(001) Cu$_7$GaAl$_4$ surface [P$\bar{1}$, no. 2], 12.6 Å thick film by r2SCAN meta-GGA -> work function φ 4.66 eV
Sn6S2SeTe3 [C2/m], (010) surface, 19.3 Å film by r2SCAN meta-GGA -> work function φ 4.13 eV